Computed values

| formula | case | method | remark | ionisation energy of occupied level 29, counted from the highest, degenerate levels grouped [eV] |
|---|---|---|---|---|
| gaseous SiF3(dmp) | name: (3-dimethylaminopropyl)trifluorosilane | G0W0@ωB97X-D3(BJ)//ωB97X-D3(BJ) | not checked against measurements | 36.7 |